Computed values

the reaction Rh(CH2CHCH2)(CO)2* + O* → Rh(CO)2* + CH2CHCH2O* on Rh(111) precovered with 7.9 O per nm² (1.01 nm² cell) was studied in optB88-vdW//rev-vdW-DF2 (remark: the same calculation in rev-vdW-DF2 missed its lab check on clean surfaces' barriers; the layer rearranges into a higher form than its reference, and a lower one may exist; the barrier may be too high, as the path starts above the reactants' lowest state; the search may have missed a lower arrangement of the layer; the barrier may be too low, as DFT didn't follow the whole path; DFT didn't follow the whole path), where its energy barrier measured from the isolated adsorbed reactants equals 2.13 eV.